First-principles data

| formula | space group | case | method | remark | surface energy γ [J/m^2] |
|---|---|---|---|---|---|
| tetragonal BiTh2O2 | I4/mmm | (116) slab | r²SCAN | - | 1.0 |
| triclinic TlCuMg17Cd5S24 | P1 | (001) slab | r²SCAN | - | 1.0 |
| monoclinic AcI3 (actinium iodide) | P2_1/m | (100) slab | r2SCAN+rVV10 | - | 0.2 |
| cubic NaRh2Al | Fm-3m | (210) slab | r²SCAN | - | 0.9 |
| orthorhombic Mg3ZnN2F2 | Imm2 | (102) slab | r2SCAN+rVV10 | - | 1.1 |
| cubic Ba2Pa2O7 | Fd-3m | (331) slab | r2SCAN+rVV10 | may be polar | 1.3 |
| rhombohedral CsScS2 | R-3m | (10-17) slab | r2SCAN+rVV10 | - | 0.5 |
| tetragonal V6WRu | I4/mmm | (104) slab | r²SCAN | - | 3.3 |
| tetragonal Nb2B | I4/mcm | (101) slab | r²SCAN | - | 2.8 |
| hexagonal ScAuGe | P6_3mc | (10-11) slab | r²SCAN | - | 1.4 |
| tetragonal YCo2P2 | I4/mmm | (001) slab | r²SCAN | - | 1.5 |
| CaGa2O4 | P21/c | (100) surface | r²SCAN | - | 1.2 |